Calculated properties

Calculations on the reaction GeH4 → GeH3* + H* (with the H going to the surface's O, opening one of the surface's Si-O bonds) on methyl-functionalized amorphous SiO2 (model of SiOCH) with 2.8 Si-CH3/nm² and 1.4 OH/nm² (1.45 nm² cell, gas at 10 Pa) with transition-state theory on optB88-vdW//r²SCAN+rVV10 (remark: r2SCAN+rVV10 missed its lab check on sticking probabilities; a lower path may exist; one patch of a glass that a learned potential made; the slab may have a lower form; with estimated vibrations) yield a log₁₀ of the net reaction rate per surface site (s⁻¹) at 150 °C, side reactions ignored of -27.1, a log₁₀ of the net reaction rate per surface site (s⁻¹) at 250 °C, side reactions ignored of -21.6, a log₁₀ of the net reaction rate per surface site (s⁻¹) at 350 °C, side reactions ignored of -17.9 and a log₁₀ of the net reaction rate per surface site (s⁻¹) at 450 °C, side reactions ignored of -15.2.
Calculations on the reaction O-[C6H11]* + HfCl4 → O-HfCl3* + [C6H11]Cl at a full inhibitor layer of 3-hexyne (bound by hexyne + H* → C6H11*; 2.5 per nm²), less one molecule per cell, on amorphous HfO2 surface with an OH density of 6.7 nm⁻² (1.19 nm² cell, gas at 10 Pa) with transition-state theory on r²SCAN+rVV10 (remark: not checked against measurements; one patch of a glass that a learned potential made; with estimated vibrations) yield a log₁₀ of the net reaction rate per surface site (s⁻¹) at 150 °C, side reactions ignored of -9.4, a log₁₀ of the net reaction rate per surface site (s⁻¹) at 250 °C, side reactions ignored of -5.1 and a log₁₀ of the net reaction rate per surface site (s⁻¹) at 350 °C, side reactions ignored of -2.2.
With transition-state theory on HSE06-D3(BJ)//r²SCAN+rVV10, we obtain for the reaction Mo(CO)6 → Mo(CO)5* + CO at a full inhibitor layer of (dimethylamino)dimethyl(octyl)silane (bound by SiMe2(nOct)(NMe2) + H* → SiC10H23* + C2H7N; 2.7 per nm²), less one molecule per cell, on amorphous Al2O3 surface with an OH density of 7.2 nm⁻² (1.11 nm² cell, gas at 10 Pa) (remark: not checked against measurements; an unconfirmed saddle; one patch of a glass that a learned potential made; the separated products may be too high; the slab has a lower form; with estimated vibrations) a log₁₀ of the net reaction rate per surface site (s⁻¹) at 150 °C, side reactions ignored of -16.1, a log₁₀ of the net reaction rate per surface site (s⁻¹) at 250 °C, side reactions ignored of -13.1 and a log₁₀ of the net reaction rate per surface site (s⁻¹) at 350 °C, side reactions ignored of -11.0.
With transition-state theory on optB88-vdW//r²SCAN+rVV10, we obtain for the reaction HfCp(NMe2)3 → Hf(C5H5)(NMe2)2* + NMe2* (HfCp(NMe2)3 = (cyclopentadienyl)tris(dimethylamido)hafnium) at a full inhibitor layer of benzenethiol (bound by PhSH → C6H5* + S* + ½ H2; 1.9 per nm²) on clean Ru(0001) surface (1.57 nm² cell, gas at 10 Pa) (remark: not checked against measurements; from a constrained structure, not a true saddle; the inhibitors move aside, over an unknown barrier; the product can fall back, so it assumes a further step that takes 1 s; with estimated vibrations) a log₁₀ of the net reaction rate per surface site (s⁻¹) at 150 °C, side reactions ignored of -14.7, a log₁₀ of the net reaction rate per surface site (s⁻¹) at 250 °C, side reactions ignored of -15.8 and a log₁₀ of the net reaction rate per surface site (s⁻¹) at 350 °C, side reactions ignored of -16.5.
Calculations on the reaction N-H* + HfCp(NMe2)3 → N-Hf(C5H5)(NMe2)2* + HNMe2 (HfCp(NMe2)3 = (cyclopentadienyl)tris(dimethylamido)hafnium) at a full inhibitor layer of 2,2,6,6-tetramethyl-3,5-heptanedione (enol) (bound by Hthd + NH2* → C11H19O2* + NH3; 1.7 per nm²), less one molecule per cell, on amorphous Si3N4 with 4.3 NH2 and 4.3 NH per nm² (1.16 nm² cell, gas at 10 Pa) with transition-state theory on rev-vdW-DF2//r²SCAN+rVV10 (remark: not checked against measurements; its edge-sharing tetrahedra may be unusually reactive; one patch of a glass that a learned potential made; the reference layer relaxed to a lower form; the slab has a lower form; with estimated vibrations) yield a log₁₀ of the net reaction rate per surface site (s⁻¹) at 150 °C, side reactions ignored of -8.4, a log₁₀ of the net reaction rate per surface site (s⁻¹) at 250 °C, side reactions ignored of -7.8 and a log₁₀ of the net reaction rate per surface site (s⁻¹) at 350 °C, side reactions ignored of -7.3.
Calculations on the reaction Ru(EtCp)2 → Ru(EtCp)* + EtCp* (Ru(EtCp)2 = bis(ethylcyclopentadienyl)ruthenium) at a full inhibitor layer of acetic acid (bound by AcOH → C2H3O2* + ½ H2; 7.4 per nm²) on clean W(110) surface (1.48 nm² cell, gas at 10 Pa) with transition-state theory on rev-vdW-DF2//r²SCAN+rVV10 (remark: not checked against measurements; a surface atom is drawn up, over an unknown barrier; from a constrained structure, not a true saddle; its electronic state is in doubt; the final products' energy is unknown; the inhibitors move aside, over an unknown barrier; with estimated vibrations) yield a log₁₀ of the net reaction rate per surface site (s⁻¹) at 150 °C, side reactions ignored of -117.0, a log₁₀ of the net reaction rate per surface site (s⁻¹) at 250 °C, side reactions ignored of -95.0 and a log₁₀ of the net reaction rate per surface site (s⁻¹) at 350 °C, side reactions ignored of -80.0.